Simulation summary

Ru (space group Fm-3m), Os on Ru's site at the intrinsic stacking fault on (111) | r²SCAN (VASP) | relaxation volume at a bulk-like site far from the fault plane 0.6 Å^3
unsupported (010) thin film of β-phase (C2/m) Ga$_{2}$O$_{3}$ with a thickness of 10 cation layers, Miller indices referred to a 12.2 × 3.0 × 5.8 Å cell, 2 NH$_{3}$ adsorbed per 69 Å² surface cell on each side | r²SCAN+rVV10 (remark: not checked against measurements; sensitive to the arrangement of H) | magnitude of the vacuum-level step across the film 0.00 eV
monoclinic HfO$_{2}$, O$_{i}$-H$_{i}$ pair, charge 0, spin 1/2, about C1 symmetry, nucleus: Hf with 8 O at 2.04 to 2.30 Å, 2.18 Å from the atom with the most spin | r²SCAN on HSE06 geometries (remark: this charge is never the stable one) | net spin within the atom's Voronoi cell -0.007 electrons
B$_{4}$C (space group No. 8), O$_{C}$ defect, at the 2a Wyckoff position, CN = 4 (B), d$_{avg}$ = 1.56 Å, growth conditions most favourable for incorporation, Δμ(O) = -4.32 eV, Δμ(C) = 0 eV, zero = pure element | r²SCAN with HSE06 band edges (remark: the defect may not keep this charge in a larger cell; not checked against measurements) | energy of formation for net charge -1 with the electron chemical potential at the VBM 6.72 eV
cubic diamond (C), migration of the Fe interstitial, path: the lowest for long-range travel, charge +1 | HSE06 (remark: the same calculation in r2SCAN missed its lab check) | pressure derivative of the migration barrier, dE_m/dP 1.5 Å^3 | lowest slope of migration energy vs. tensile biaxial strain in the (001) plane among hop orientations -131 meV/% | strain derivative of the migration barrier for biaxial strain in the (001) plane (tensile positive), maximum over orientations -52 meV/% | minimum strain derivative of the migration barrier over orientations, uniaxial stress along [110] (tensile strain positive) -133 meV/% | (∂E$_{m}$/∂ε)_max over orientations, uniaxial stress along [110], tension positive 82 meV/%
interstitial O in a stack of amorphous SiO$_{2}$ between W(110) electrodes with 1.8 more O per nm², z = 8.6 Å from the electrode's outer plane, interface 2, within a-SiO$_{2}$, 8.8×10¹³ cm⁻² | HSE06 (remark: one site in one model; a lone defect's would differ; only one void was searched; not checked against measurements) | defect formation energy at the electrode Fermi level, referenced to O$_{2}$ molecules 1.12 eV
reaction HF* → F* + H* on Al-terminated θ-CuAl2(001) precovered with 10.9 F per nm², supercell area of 1.46 nm² | harmonic transition-state theory on r²SCAN+rVV10//rev-vdW-DF2 (remark: the same calculation in rev-vdW-DF2 missed its lab check on clean surfaces' barriers; the surface itself rearranges; the layer rearranges into a lower form than its reference; the layer has a lower arrangement that the search missed; the barrier may be too high, as the path starts above the reactants' lowest state; counts from the reactant's rearranged layer; the top may be too high, as its layer is in a higher form than the reactant's; the search may have missed a lower arrangement of the layer; may include a further rebuilding of the surface; the saddle is mainly another motion than the bond's breaking) | log10(k$_{f}$/s⁻¹) at 200 °C 1.4 | log10(k$_{f}$/s⁻¹) at 300 °C 3.7 | log10(k$_{f}$/s⁻¹) at 400 °C 5.4
isolated neutral Ar–Pd atom pair, classical trajectories on the repulsive branch of the lowest potential curve found, Ar impinging on stationary Pd, laboratory impact energy | scalar-relativistic r²SCAN (remark: not checked against measurements) | nuclear stopping cross-section S$_{n}$(E) at E = 138 eV 211 eV Å² | nuclear stopping cross-section S$_{n}$(E) at E = 413 eV 393 eV Å² | nuclear stopping cross-section S$_{n}$(E) at E = 1375 eV 712 eV Å² | nuclear stopping cross-section S$_{n}$(E) at E = 4126 eV 1040 eV Å²
aqueous reaction Si(NHSiH$_{3}$)$_{3}$-NH$_{2}$ + HF$_{2}$⁻ (Si–N scission, SiN_x cluster model), with 3 extra explicit water molecules and 1 M etchant, via an associative route | r²SCAN-D4/SMD//B3LYP-D4 (remark: this method missed its lab check) | Gibbs energy change ΔG for forming the prereaction complex from the separated reactants at 25 °C 8.3 kJ mol⁻¹ | relative Gibbs energy of TS1 (Si-F formation, 25 °C, separated reactants taken as zero) 27.9 kJ mol⁻¹ | relative Gibbs energy of the intermediate adduct (25 °C, separated reactants taken as zero) -40.2 kJ mol⁻¹ | ΔG of TS2 vs. separated reactants (Si–N cleavage, 25 °C) -10.3 kJ mol⁻¹ | Gibbs free energy of the product complex relative to the separated reactants at 25 °C -58.7 kJ mol⁻¹
amorphous InGaZnO4 of low density (4.75 g/cm³), Zn atom (bonded to 5 O; to 4 O without the defect; 3.53 Å from the defect) at an O vacancy holding one H (charge +1; as H on metal; the missing O was bonded to 2 Ga and 1 Zn; nearest metals Zn at 2.0 Å, Ga at 2.5 Å, Ga at 3.3 Å, In at 3.6 Å and In at 3.7 Å) | r²SCAN (remark: not checked against measurements; a learned potential made the glass; includes a lasting rearrangement of the glass; without the cell's charged background, about 0.2 eV higher per unit of positive charge; with the core hole its sign may differ) | Zn 1s XPS binding energy shift (initial-state approximation) referenced to the mean of all Zn sites in the defect-free film -0.08 eV | Zn 1s binding energy shift in the initial-state approximation, relative to the same atom without the defect -0.27 eV
O interstitial in amorphous In-Ga-Zn-O (In:Ga:Zn = 4:2:3), site that forms a peroxide in charge state 0, with O–In bond lengths of 2.11 and 2.29 Å for one O and 2.17 and 2.21 Å for the other, E$_{F}$ at the CBM, referenced to ½O$_{2}$ | HSE06 (remark: a learned potential made the glass; not checked against measurements, and a related check on crystals missed; one site in one model) | defect formation energy, q = 0 1.01 eV | defect formation energy, q = -2 -0.10 eV
gaseous Si(O)H2, name: dihydridooxosilicon | binary-encounter-Bethe (BEB) theory on Hartree-Fock orbitals with an ωB97M-V threshold (remark: not checked against measurements) | electron collisional ionisation rate coefficient in a Maxwellian plasma with kT_e = 2 eV 8.5e-17 m³/s | electron collisional ionisation rate coefficient in a Maxwellian plasma with kT_e = 3 eV 8.2e-16 m³/s | electron collisional ionisation rate coefficient in a Maxwellian plasma with kT_e = 5 eV 6e-15 m³/s | electron collisional ionisation rate coefficient in a Maxwellian plasma with kT_e = 10 eV 3.4e-14 m³/s
gas-phase dissociation ZnEt(NiPr2)⁺ → Zn(NiPr2)⁺ + C2H5 | ωB97M-V//ωB97X-D3(BJ) (remark: not checked against measurements; a ground state's spin is unsure) | 0 K dissociation energy 3.01 eV
SiH$_{3}$ on unpassivated, bare W(110), adsorbed without dissociation, 0.88/nm² | RPBE (remark: the same calculation in r2SCAN+rVV10 missed its lab check; partly dissociated, with a bond stretched by over 18%) | energy of adsorption, negative when adsorption is favorable -3.49 eV
bare Cu(111), HfCl4 adsorbed on a full inhibitor layer of ethanethiol (bound by EtSH → C2H5S* + ½ H2; 6.1 per nm²), less one molecule per cell,, 1.48 nm² cell, gas at 10 Pa | transition-state theory on rev-vdW-DF2//r²SCAN+rVV10 (remark: not checked against measurements; the inhibitors move aside, over an unknown barrier; with estimated vibrations) | log10 of the equilibrium fractional coverage of the molecular (non-dissociated) precursor state at 250 °C, ignoring its reactions -5.2
benzotriazole adsorbed on bare Ge(100), with buckled dimers (p(2×2)), coverage 0.78 per nm², intact | r²SCAN+rVV10 (remark: this method missed its lab check) | energy of adsorption, negative when adsorption is favorable -1.46 eV